r2SCAN shifted to the HSE06 gap run on orthorhombic K₅TcO₄F₂ (Amm2) finished: calculated absorption onset relative to the band gap = 0.21 eV, direct absorption edge (α = 10 μm⁻¹) = 5.97 eV, α_dir(589 nm) = 0.00 per μm, ideal solar cell efficiency for a 0.5 μm thick absorber with direct absorption only = 5.9 %
DFT (r2SCAN) run on orthorhombic NbNiRu (Amm2) finished: single-crystal elastic constant C44 = 133 GPa, single-crystal elastic constant C55 = 89.6 GPa, single-crystal elastic constant C66 = 139 GPa